Calculated properties

Q: What does DFT (LDA) give for InGa3Te3Se [P3m1] ((0001) biaxial strain, ε∥ = +1.5%, ε⊥ = 0)?
A: The energy difference ΔE with respect to the unstrained lattice is 3.764 meV/atom and the avg. in-plane stress (+ = tension) is 1.382 GPa.